Calculated properties

At the DFT-PBEsol level, YIr [P63/mmc] shows a density of states N(E) averaged over approximately E_F ± 0.2 eV of 0.992 states/eV per atom, an average v_F of 3.656 10⁵ m/s, a Hill shear modulus of 39.54 GPa, a Young's modulus E in the Hill approximation of 106.7 GPa, a C11 of 150.5 GPa and a C12 of 73.41 GPa.